Sc2TiZnN in P4/mmm, neutral N vacancy, 30-atom cell, from the pure elements by SevenNet-l3i5 (machine-learned potential) → formation energy E_f 3.68 eV
ordered Ta₀.₅Nb₀.₅Mo (1 1 0) surface in P4/mmm, thickness t = 9.0 Å by HSEsol+SOC → computed band gap Eg 0.00 eV
ordered Na₀.₅Li₀.₅B₆C in Pm by r²SCAN → incompressibility 199 GPa
Zr₂Ti₃Ge₄ (0 1 0) surface in P2₁/c, thickness t = 3.4 Å by PET-OMat-S (machine-learned potential) → surface energy σ 1.93 J m⁻²